First-principles data

r2SCAN ΔSCF on r2SCAN+rVV10 geometries run on hydroxylated (-111) face of monoclinic-phase HfO2 bearing 2.3 terminal and 2.3 bridging OH groups per square nanometer, surface O atom (bonded to H and Hf, and to Si of the adsorbate; 0.2 Å above the adsorbate-free surface's top heavy atom) beside intact adsorbed SiH2, coverage 0.76 × 10¹⁴ cm⁻² (remark: its lab check passed, but had no case like this) finished: O 1s BE (vs. E_vac of the adsorbate-free surface, one-point calibration to experiment) = 537.82 eV, O 1s core-level shift with respect to the substrate line = 2.62 eV, initial-state term of ΔEB(O 1s) relative to the substrate line = 1.37 eV, O 1s XPS shift due to final-state effects, measured from the substrate's own peak = 1.25 eV
r2SCAN ΔSCF on r2SCAN+rVV10 geometries run on SiO2(101) (α-cristobalite, 4.9 Si–CH3 nm⁻²), O atom (in O4Ru; bonded to Ru, and to C of the surface) of reacted RuO4 (turned into CH3O4Ru (with CH3 from the slab, on Si)), coverage 0.61 × 10¹⁴ cm⁻² (remark: its lab check passed, but had no case like this; other products may be lower; less sure, as electrons probably drifted into a level that the hole pulls down) finished: O 1s BE (vs. E_vac of the adsorbate-free surface, one-point calibration to experiment) = 537.63 eV, O 1s core-level shift with respect to the substrate line = 0.81 eV, O 1s XPS shift due to final-state effects, measured from the substrate's own peak = -1.05 eV
HSE06 ΔSCF on r2SCAN+rVV10 geometries run on wurtzite ZnO(10-10) bearing 11.9 F per nm² after fluorination, surface O atom (bonded to 4 Zn; 1.7 Å below the adsorbate-free surface's top heavy atom) beside reacted hexafluoroacetylacetone (enol) (split into C5HF6O2 (on Zn) and H (on O)), coverage 0.75 × 10¹⁴ cm⁻² (remark: its lab check passed, but had no case like this; the surface is metastable, as it has a lower form; other products may be lower) finished: O 1s BE (vs. E_vac of the adsorbate-free surface, one-point calibration to experiment) = 537.00 eV, O 1s core-level shift with respect to the substrate line = -0.24 eV
PBEsol ΔSCF on r2SCAN+rVV10 geometries run on bare Cu2O(111), surface O atom (bonded to H and 3 Cu; 0.2 Å below the adsorbate-free surface's top heavy atom) beside intact adsorbed HCOOH, coverage 0.81 per nm² (remark: its lab check passed, but had no case like this; another termination may be more stable; the surface is metastable, as it has a lower form; partly dissociated, with a bond stretched by over 18%; includes a rearrangement of the slab) finished: O 1s BE (vs. E_vac of the adsorbate-free surface, one-point calibration to experiment) = 536.38 eV, O 1s core-level shift with respect to the substrate line = 0.37 eV
HSE06 ΔSCF on r2SCAN+rVV10 geometries run on amorphous Al2O3 surface at a coverage of 7.2 OH per nm², surface O atom (bonded to Al, and to Si of the adsorbate; 0.1 Å below the adsorbate-free surface's top heavy atom) beside the adsorbed product of the step O-H* + SiH3(NiPr2) → O-SiH3* + HNiPr2, coverage 0.90 × 10¹⁴ cm⁻² (remark: its lab check passed, but had no case like this; one small patch, and a learned potential made the glass; the surface is metastable, as it has a lower form; the product may have lower forms) finished: O 1s BE (vs. E_vac of the adsorbate-free surface, one-point calibration to experiment) = 535.89 eV, O 1s core-level shift with respect to the substrate line = -0.10 eV
PBEsol ΔSCF on r2SCAN+rVV10 geometries run on hydroxylated monoclinic ZrO2(-111) surface (4.5 bridging OH/nm²), surface O atom (bonded to 3 Zr, and to Ti of the adsorbate; 0.8 Å below the adsorbate-free surface's top heavy atom) beside the adsorbed product of the step O-H* + TiCl4 → O-TiCl3* + HCl, coverage 0.75 × 10¹⁴ cm⁻² (remark: its lab check passed, but had no case like this; the product may have lower forms) finished: O 1s BE (vs. E_vac of the adsorbate-free surface, one-point calibration to experiment) = 535.01 eV, O 1s core-level shift with respect to the substrate line = 0.18 eV
PBEsol ΔSCF on r2SCAN+rVV10 geometries run on hydroxylated hexagonal La2O3(0001), with 10.0 OH per nm², surface O atom (bonded to H and 2 La, and to In of the adsorbate; donating an H bond to O; 0.2 Å above the adsorbate-free surface's top heavy atom) beside the adsorbed product of the step O-H* + InMe3 → O-InMe2* + CH4, coverage 0.83 per nm² (remark: its lab check passed, but had no case like this; one of several forms of this termination; the surface is metastable, as it has a lower form; the product may have lower forms; a little less sure, as it converged slowly) finished: O 1s BE (vs. E_vac of the adsorbate-free surface, one-point calibration to experiment) = 534.44 eV